Sr3Nb4O12 [Im-3] by optB88-vdW → DOS near E_F (about ±0.4 eV) 0.172 states/eV per atom
TaTi4Pt3 [Cmmm, #65] by vdW-DF3-opt2 (remark: doubtful: it includes the strain energy of another functional's geometry) → heat of formation -0.67 eV per atom
lacroixite (NaAlPO4F), Vac_F^0 defect, simulation box of 48 atoms by hybrid DFT (HSE06) → average outward movement of the atoms coordinating the defect site -0.055 angstrom, largest atomic shift in the host crystal 0.077 angstrom
Pd2GeSi [P4mm], (110) surface, 19.3 Å film by hybrid DFT (HSE06) (remark: doubtful: it includes the strain energy of another functional's geometry) → surface energy γ 0.70 J/m2
TaWO4, (100) film, about 8 Å thick ({001} on the underlying tetragonal axes), with Ru for the outermost Ta by DFT (r2SCAN) → EA 3.64 eV
Ta2Ti3C5 [Immm, #71], (010) facet, 6.5 Å thick by hybrid DFT (HSE06) → DOS near E_F (about ±0.2 eV) 0.226 states/eV per atom
VNi2 [C2/m, #12] by DFT (r2SCAN) → DOS near E_F (about ±0.4 eV) 0.825 states/eV per atom
MnIr4 [I4/m, #87], (001) facet, 5.7 Å thick by hybrid DFT (HSE06) (remark: not the ground state) → E_vac − E_F 5.17 eV
NiPd7Al8 [R3, #146] by DFT (r2SCAN) → crystallographic density D_x 7.495 g cm⁻³, ⟨d_NN⟩ 2.523 angstrom, lattice parameter a 6.849 angstrom, c-axis lattice parameter 16.68 angstrom, average nearest-neighbor distance around Pd (CN = 7) 2.597 angstrom, average nearest-neighbor distance around Ni (CN = 7) 2.539 angstrom
Mg6Pd2Cu [P-3m1, #164], (11-20) facet, 6.9 Å thick by DFT-PBEsol → surface energy γ 0.95 J/m2
ZrMoS4 [P-3m1, #164], Vac_S^0 defect (site 3 of 4), simulation box of 48 atoms by DFT (r2SCAN) → DOS near E_F (about ±0.4 eV) 0.306 states/eV per atom
Ta2Mo3 [P4/mmm, #123] by DFT-PBEsol → B_0 254 GPa
Hf3GeO8 [P2/m], neutral Hf vacancy (site 2 of 2), 24-atom cell by CAM-B3LYP → theoretical occupied-unoccupied gap 4.718 eV, net spin magnetisation per cell 4 μB, largest atomic spin magnetic moment 0.786 μB
Ti2CO, (110) surface slab, approximately 8 Å thick, with Mn on the outermost Ti sites by hybrid DFT (HSE06) (remark: doubtful: the result may owe much to the strain of another method's geometry) → E_vac − E_F 4.43 eV
Ca2AlGaAs2O2 [Cm] by DFT-PBEsol → hole effective mass m_h* harmonically averaged over directions 0.263 m₀, mixing enthalpy with respect to P63mc CaAlAsO and P63mc CaGaAsO 1.216 meV atom⁻¹
HfTiTe4 [P2/m, #10], 2D sheet, 3 layers thick by optB86b-vdW → DOS near E_F (about ±0.2 eV) 0.341 states/eV per atom